Fe2Co (space group P-3m1), +2.4% biaxial strain in the (0001) plane, other dimensions held by DFT-r2SCAN → mean in-plane stress (negative in compression) 10.14 GPa